{"formula": "a Ga vacancy near the interface of HfO2 on GaN(0001)", "case": "4.2 Å into the GaN from interface 2, the N face, (000-1), of GaN against HfO2, at a site bonded to 4 N", "xc": "TASK", "remark": "one site in one model; shallow levels aren't counted; the defect moves or rebonds away from this site; includes a wider rearrangement of the stack", "stable charge with the Fermi level at the VBM of GaN [e]": 3, "stable charge with the Fermi level at the CBM of GaN [e]": -3}
{"formula": "Fe on Ga's site near the interface of Si3N4 on the polar faces of GaN", "case": "3.2 Å into the GaN from interface 1, the Ga face, (0001), of GaN against Si3N4", "xc": "r²SCAN", "remark": "one site in one model; shallow levels aren't counted", "stable charge with the Fermi level at the VBM of GaN [e]": 0.00, "stable charge with the Fermi level at the CBM of GaN [e]": -1}
{"formula": "Ga_Si near the SiO2/GaN heterointerface on the polar faces", "case": "2.0 Å into the amorphous SiO2 from interface 1, the Ga face, (0001), of GaN against SiO2, at a site bonded to 4 O", "xc": "HISS", "remark": "one site in one model; shallow levels aren't counted", "stable charge with the Fermi level at the VBM of GaN [e]": 1, "stable charge with the Fermi level at the CBM of GaN [e]": -1}
{"formula": "nitrogen-vacancy–hydrogen complex near the interface of Al2O3-capped GaN(0001)", "case": "4.1 Å into the GaN from interface 1, the Ga face, (0001), of GaN against Al2O3", "xc": "HISS", "remark": "one site in one model; shallow levels aren't counted; the passivant doesn't stay bonded at the defect; its depth differs with its charge", "stable charge with the Fermi level at the VBM of GaN [e]": 4, "stable charge with the Fermi level at the CBM of GaN [e]": 0.00}